Computed values

When Be on Ga's site next to In on Ga's site in wurtzite GaN (space group P63mc) (charge 0, spin 1/2, about C1 symmetry, nucleus: N with 4 Ga at 1.95 Å, 2.99 Å from the atom with the most spin) is calculated with PBEsol on HSE06 geometries, the isotropic part of the nitrogen-14 hyperfine tensor is 3.14 MHz, the ¹⁴N anisotropic hyperfine constant b (A∥ = a + 2b) is 2.92 MHz, the CQ(¹⁴N) is 0.29 MHz and the integrated spin magnetization in the atom's Voronoi volume is 0.055 electrons. When Rh substituting for Si in beta-silicon nitride (charge -1, spin 1, about C1 symmetry, nucleus: N with 2 Si at 1.66 Å and 1 Rh at 1.99 Å, 1.99 Å from the atom with the most spin) is calculated with PBEsol on HSE06 geometries, the isotropic part of the nitrogen-14 hyperfine tensor is 5.01 MHz, the ¹⁴N anisotropic hyperfine constant b (A∥ = a + 2b) is 2.86 MHz, the CQ(¹⁴N) is -1.52 MHz and the integrated spin magnetization in the atom's Voronoi volume is 0.143 electrons. When Ti on Al's site next to Zr on Al's site in wurtzite AlN (space group P63mc) (charge +1, spin 1/2, about Cs symmetry, nucleus: N with 2 Al at 1.87 Å, 1 Zr at 2.03 Å and 1 Ti at 2.07 Å, 2.07 Å from the atom with the most spin) is calculated with DD-PBE0 on HSE06 geometries, the isotropic part of the nitrogen-14 hyperfine tensor is -3.52 MHz, the ¹⁴N anisotropic hyperfine constant b (A∥ = a + 2b) is 1.70 MHz, the CQ(¹⁴N) is -1.07 MHz and the integrated spin magnetization in the atom's Voronoi volume is 0.037 electrons. When the complex formed by S substituting for C and N in an interstitial position in 4H-silicon carbide (4H polytype, charge 0, spin 1/2, on the hexagonal site of C, about C1 symmetry, nucleus: N with 1 S at 1.59 Å and 2 Si at 1.71 to 1.73 Å, part of the defect, 3.07 Å from the atom with the most spin) is calculated with DD-PBE0 on HSE06 geometries (remark: this charge is never the stable one), the isotropic part of the nitrogen-14 hyperfine tensor is 0.73 MHz, the ¹⁴N anisotropic hyperfine constant b (A∥ = a + 2b) is 0.07 MHz and the integrated spin magnetization in the atom's Voronoi volume is 0.001 electrons. When Cr on Si's site in Si2N2O (space group Cmc21) (charge 0, spin 1, about C1 symmetry, nucleus: N with 2 Si at 1.71 to 1.72 Å and 1 Cr at 1.82 Å, 1.82 Å from the atom with the most spin) is calculated with HSE06, the isotropic part of the nitrogen-14 hyperfine tensor is -5.77 MHz, the ¹⁴N anisotropic hyperfine constant b (A∥ = a + 2b) is -0.62 MHz, the CQ(¹⁴N) is -1.45 MHz, the quadrupole asymmetry parameter is 0.07, the integrated spin magnetization in the atom's Voronoi volume is -0.005 electrons and the site-projected net spin of s character (PAW sphere) is -0.004 electrons. When the complex formed by Ba substituting for Hf and N substituting for O in monoclinic hafnium oxide (space group P2_1/c) (charge +2, spin 1/2, on the O site with 3 Hf at a mean 2.08 Å, about C1 symmetry, nucleus: N with 2 O at 1.34 to 1.36 Å, 2 Hf at 2.26 to 2.67 Å and 1 Ba at 2.85 Å, part of the defect and with the most spin) is calculated with r²SCAN on HSE06 geometries (remark: in a test radical the isotropic part was over 25% off the all-electron value), the isotropic part of the nitrogen-14 hyperfine tensor is 65.1 MHz and the ¹⁴N anisotropic hyperfine constant b (A∥ = a + 2b) is 38.9 MHz. When the complex formed by F substituting for O and N substituting for O in θ-alumina (space group C2/m) (charge +1, spin 1/2, on the O site with 3 Al at a mean 1.83 Å and the O site with 3 Al at a mean 1.79 Å, about C1 symmetry, nucleus: N with 3 Al at 1.83 to 1.88 Å, part of the defect and with the most spin) is calculated with DD-PBE0 on HSE06 geometries, the isotropic part of the nitrogen-14 hyperfine tensor is 26.0 MHz, the ¹⁴N anisotropic hyperfine constant b (A∥ = a + 2b) is 40.4 MHz, the CQ(¹⁴N) is 5.62 MHz and the integrated spin magnetization in the atom's Voronoi volume is 0.867 electrons. When the complex formed by a B antisite on the N site and Be substituting for B in h-boron nitride (space group P6_3/mmc) (at the measured lattice, charge 0, spin 1/2, about Cs symmetry, nucleus: N with 3 B at 1.45 Å, 3.3 Å from the atom with the most spin) is calculated with DD-PBE0 on HSE06 geometries, the isotropic part of the nitrogen-14 hyperfine tensor is 2.29 MHz, the ¹⁴N anisotropic hyperfine constant b (A∥ = a + 2b) is 0.69 MHz, the CQ(¹⁴N) is -0.06 MHz and the integrated spin magnetization in the atom's Voronoi volume is 0.013 electrons. When the complex formed by Cl substituting for O and N substituting for O in monoclinic zirconia (space group P2_1/c) (charge +3, spin 1/2, on the O site with 3 Zr at a mean 2.09 Å and the O site with 3 Zr at a mean 2.09 Å, about C1 symmetry, nucleus: N with 1 O at 1.37 Å and 2 Zr at 2.15 to 2.26 Å, part of the defect and with the most spin) is calculated with DD-PBE0 on HSE06 geometries, the isotropic part of the nitrogen-14 hyperfine tensor is 29.9 MHz, the ¹⁴N anisotropic hyperfine constant b (A∥ = a + 2b) is 38.9 MHz, the CQ(¹⁴N) is -6.72 MHz and the integrated spin magnetization in the atom's Voronoi volume is 0.755 electrons. We ran r²SCAN on HSE06 geometries on N on O's site next to interstitial Na in α-quartz SiO2 (space group P3221) (charge -1, spin 1/2, about C1 symmetry, nucleus: N with 2 Si at 1.62 to 1.63 Å and 1 Na at 2.28 Å, part of the defect, 4.49 Å from the atom with the most spin) (remark: this charge is never the stable one; in a test radical the isotropic part was over 25% off the all-electron value) and found that its isotropic part of the nitrogen-14 hyperfine tensor is 1.06 MHz and its ¹⁴N anisotropic hyperfine constant b (A∥ = a + 2b) is 0.23 MHz. When the complex formed by substitutional N and substitutional O in diamond (carbon) (charge 0, spin 1/2, about Cs symmetry, nucleus: N with 3 C at 1.44 to 1.46 Å, part of the defect, 2.98 Å from the atom with the most spin) is calculated with HSE06, the isotropic part of the nitrogen-14 hyperfine tensor is 3.21 MHz, the ¹⁴N anisotropic hyperfine constant b (A∥ = a + 2b) is 0.44 MHz, the CQ(¹⁴N) is -8.12 MHz, the quadrupole asymmetry parameter is 0.02, the integrated spin magnetization in the atom's Voronoi volume is 0.005 electrons and the site-projected net spin of s character (PAW sphere) is 0.001 electrons.